Calculated properties

According to DD-PBE0 on HSE06 geometries, Ca on Ga's site next to Ge on Ga's site in wurtzite GaN (space group P63mc) (charge +1, spin 1/2, about C1 symmetry, nucleus: Ga with 4 N at 1.92 to 1.96 Å, 1.96 Å from the atom with the most spin, the higher in isotropic coupling's size of 2 such) has a quadrupole coupling eQVzz/h of ⁶⁹Ga of 19.7 MHz and a net spin on the atom (in its Voronoi cell) of -0.007 electrons. According to DD-PBE0 on HSE06 geometries, a Mo dopant on a Ga site in monoclinic Ga2O3 (charge +1, spin 1, on the Ga site with 6 O at a mean 2.00 Å, about C1 symmetry, nucleus: Ga with 6 O at 1.92 to 2.13 Å, 3.16 Å from the atom with the most spin) has a quadrupole coupling eQVzz/h of ⁶⁹Ga of 12.2 MHz and a net spin on the atom (in its Voronoi cell) of 0.006 electrons.